With HSE, we obtain for AgMg2GaTe4 (I-42m) a calculated smallest valence-to-conduction band separation at the same k-point of 2.18 eV and a calculated band gap with SOC of 1.94 eV.

With the study of doping limits (r²SCAN+rVV10, against HSE06's band edges), we obtain for α-lanthanum disulfide a p-type pinning level E_pin − E_VBM of -0.30 eV and an n-type doping limit below the conduction band minimum of -0.26 eV.

Calculations on Ca2TaSbO7 (C2/m) with r²SCAN yield a crystallographic density Dx of 5.86 g/cm³, an E_hull (compound itself excluded from the hull) of 18 meV/atom and a cohesive energy (E_coh) of 5.97 eV per atom.

With r²SCAN, we obtain for cubic lutetium zirconium carbide Lu3ZrC3 (I4132) a crystallographic density Dx of 9.35 g/cm³, an E_hull (compound itself excluded from the hull) of 20 meV/atom, a cohesive energy (E_coh) of 6.55 eV per atom and a density of states at the Fermi level of 0.13 per eV per atom.

With r²SCAN, we obtain for the (101) surface of ScGeO (P4/nmm) a work function of 4.30 eV.

Calculations on trigonal LiMg3IrPtGa2 (P3m1) with r²SCAN+rVV10 yield a shear modulus of 36 GPa and a tensile modulus of 96 GPa.

Calculations on NaLa4Co2Zn2B2 (I4/mmm) with r²SCAN+rVV10 yield a magnetic moment of 0.00 Bohr magnetons per atom.

With r²SCAN, we obtain for the (211) tetragonal Pt-Au-Al compound Pt2AuAl surface (P4/mbm) a surface energy per unit area of 1.61 J m⁻².